DFT results

compound	case	method	remark	result
the reaction Al(CH3)3* → Al(CH3)2* + CH3* on Ru(0001) precovered with 11.8 F per nm²	1.02 nm² cell	harmonic transition-state theory on r2SCAN+rVV10//rev-vdW-DF2	the same calculation in rev-vdW-DF2 missed its lab check on clean surfaces' barriers; it may split as it lands; no saddle, as the path falls straight to the products; may be too fast, as any rise to the separated fragments isn't counted	log10(k_1/s⁻¹), forward step, T = 200 °C 12.1; log10(k_1/s⁻¹), forward step, T = 300 °C 12.6; log10(k_1/s⁻¹), forward step, T = 400 °C 12.9
reaction ZrCp2Cl2* + H* → ZrCp2Cl* + HCl* on Si-terminated ZrSi2(021) (axes c < a < b)	-	harmonic transition-state theory on RPBE//rev-vdW-DF2	a lower path, on which other bonds change too, may exist; the barrier may be far too high, as the path may not begin at the reactant's lowest pose	log10 of the forward rate constant in s⁻¹ at 200 °C, per site at unit coverages -4.1; log10 of the forward rate constant in s⁻¹ at 300 °C, per site at unit coverages -1.1; log10 of the forward rate constant in s⁻¹ at 400 °C, per site at unit coverages 1.1; log10 k_b (s⁻¹ per site, unit coverages) at 300 °C 9.7
surface reaction MoO2F2_ads → MoO2F_ads + F_ads on Mo(110) with 10.7 × 10¹⁴ cm⁻² of preadsorbed O	in-plane cell area 1.12 nm²	harmonic transition-state theory on rev-vdW-DF2	this method missed its lab check on clean surfaces' barriers; the layer rearranges into a higher form than its reference, and a lower one may exist; the layer has a lower arrangement that the search missed	log10(k_1/s⁻¹), forward step, T = 200 °C 10.2; log10(k_1/s⁻¹), forward step, T = 300 °C 10.6; log10(k_1/s⁻¹), forward step, T = 400 °C 10.9
bond-breaking step RhCl(CO)2* → Rh(CO)2* + chlorine adatom on rhodium (211) with a preadsorbed CO density of 7.5 nm⁻²	in-plane cell area 1.07 nm²	harmonic transition-state theory on optB88-vdW//rev-vdW-DF2	the same calculation in rev-vdW-DF2 missed its lab check on clean surfaces' barriers; may be too fast, as any rise to the separated fragments isn't counted	log10(k_1/s⁻¹), forward step, T = 200 °C 5.4; log10(k_1/s⁻¹), forward step, T = 300 °C 6.7; log10(k_1/s⁻¹), forward step, T = 400 °C 7.7
WOF4* dissociation into WOF3* and F* on the Si-terminated (112) surface of tetragonal WSi2 with 7.2 preadsorbed H atoms per nm²	in-plane cell area 1.24 nm²	harmonic transition-state theory on r2SCAN+rVV10//rev-vdW-DF2	the same calculation in rev-vdW-DF2 missed its lab check on clean surfaces' barriers; the barrier may be too high, as the path starts above the reactants' lowest state; the layer rearranges into a higher form than its reference, and a lower one may exist; may be too fast, as any rise to the separated fragments isn't counted	log10(k_1/s⁻¹), forward step, T = 200 °C 4.4; log10(k_1/s⁻¹), forward step, T = 300 °C 5.8; log10(k_1/s⁻¹), forward step, T = 400 °C 6.7
reaction Ir(MeCp)(cod)* → Ir(cyclo[C(CH2)CHCHCHCH])(cod)* + H* on Ir(211)	cod: 1,5-cyclooctadiene	harmonic transition-state theory on rev-vdW-DF2	this method missed its lab check on barriers; an adsorbate's ring lies on the surface, and has nearly left its metal	log10(k_1/s⁻¹), forward step, T = 200 °C 8.8; log10(k_1/s⁻¹), forward step, T = 300 °C 9.5; log10(k_1/s⁻¹), forward step, T = 400 °C 10.0; log10 k_b (s⁻¹ per site, unit coverages) at 300 °C 0.1
reaction iPr-amd* → CH3CH(CH3)NC(CH2)NCH(CH3)CH3* + H* on Co/Si-terminated CoSi2(110)	iPr-amd: N,N'-diisopropylacetamidinate	harmonic transition-state theory on RPBE//rev-vdW-DF2	-	log10(k_1/s⁻¹), forward step, T = 200 °C -1.8; log10(k_1/s⁻¹), forward step, T = 300 °C 0.7; log10(k_1/s⁻¹), forward step, T = 400 °C 2.4; log10 k_b (s⁻¹ per site, unit coverages) at 300 °C 8.1
reaction SiH3N(CH3)2* → SiH2N(CH3)2* + H* on Si-terminated PtSi(011) (axes b < a < c) precovered with 3.8 N(CH3)2 per nm²	in-plane cell area 1.58 nm²	harmonic transition-state theory on RPBE//rev-vdW-DF2	may be too fast, as any rise to the separated fragments isn't counted; the reactant is unbound in this method, so this means little	log10(k_1/s⁻¹), forward step, T = 200 °C 9.7; log10(k_1/s⁻¹), forward step, T = 300 °C 10.2; log10(k_1/s⁻¹), forward step, T = 400 °C 10.6